Within DFT (r2SCAN), Pt2Te (C2/m) is found to have a nearest-neighbour Pt–Te distance of 2.61 Å.
Within DFT (r2SCAN), KNaTlF5 (C2/c, No. 15) is found to have a nearest-neighbour Tl–F distance of 2.15 Å, a nearest-neighbour Na–F distance of 2.16 Å and a nearest-neighbour K–F distance of 2.66 Å.
Within DFT (r2SCAN), NaFeUN3 (P21/m, No. 11) is found to have a nearest-neighbour Fe–N distance of 1.87 Å, a nearest-neighbour U–N distance of 2.24 Å and a nearest-neighbour Na–N distance of 2.60 Å.
Mg3RhCu (Cmcm, No. 63) was studied in DFT (r2SCAN), where its nearest-neighbour Mg–Rh distance equals 2.65 Å and its nearest-neighbour Mg–Cu distance equals 2.67 Å.
Within DFT (r2SCAN), SrCa3GeSi3 (Pmm2, No. 25) is found to have a smallest silicon–silicon separation d_min of 2.46 Å, a nearest-neighbour Ge–Si distance of 2.51 Å, a nearest-neighbour Ca–Si distance of 3.08 Å and a nearest-neighbour Sr–Ge distance of 3.16 Å.
LaMgSi (P4/nmm) was studied in DFT (r2SCAN), where its nearest-neighbour Mg–Si distance equals 2.78 Å and its nearest-neighbour La–Si distance equals 3.23 Å.
Within DFT (r2SCAN), Y2Au5Si3 (Cmc21, No. 36) is found to have a nearest-neighbour Au–Si distance of 2.43 Å and a nearest-neighbour Y–Si distance of 3.00 Å.
In11Sn (P6/mmm, No. 191) was studied in DFT (r2SCAN), where its smallest indium–indium separation d_min equals 3.10 Å and its smallest tin–tin separation d_min equals 3.20 Å.